DFT results

Formula; Theory; Remark; Formation energy [eV atom⁻¹]
non-crystalline Te-As (42 at.% As, balance Te); r²SCAN+D3; a learned potential made the glass; 0.112
non-crystalline Se-As-Si (37 at.% As and 20 at.% Si, balance Se); r²SCAN+D3; a learned potential made the glass; -0.148
non-crystalline silicon strontium oxide (Si0.85Sr0.15O1.85); r2SCAN; a learned potential made the glass; -2.968
non-crystalline Te-As-Sb-Ge-Se (27 at.% As, 23 at.% Sb, 8 at.% Ge and 7.6 at.% Se, balance Te); r²SCAN+D3; a learned potential made the glass; 0.0347
non-crystalline SiAlTaON (15.2 at.% Si, 13.7 at.% Al, 9.1 at.% Ta, 39.1 at.% O and 23 at.% N); r2SCAN; a learned potential made the glass; -2.219
amorphous Mg50Si36Sr14 oxide; r2SCAN; a learned potential made the glass; -2.992
non-crystalline SiTaON (24.4 at.% Si, 11 at.% Ta, 41.4 at.% O and 23.3 at.% N); r2SCAN; a learned potential made the glass; -2.139
non-crystalline aluminum silicon yttrium oxide (Si/(Al+Si+Y) = 0.33, Y/(Al+Si+Y) = 0.29); r2SCAN; a learned potential made the glass; -3.269
non-crystalline lanthanum aluminum silicon oxide (Al/(La+Al+Si) = 0.32, Si/(La+Al+Si) = 0.09); r2SCAN; a learned potential made the glass; -3.451
SiAlLaOx glass (Si:Al:La = 81:10:9); r2SCAN; a learned potential made the glass; -3.003
non-crystalline As-Se-Sb (40.5 at.% Se and 11.5 at.% Sb, balance As); r²SCAN+D3; a learned potential made the glass; -0.00516
non-crystalline silicon tantalum oxide (Ta/(Si+Ta) = 0.45); r2SCAN; a learned potential made the glass; -2.923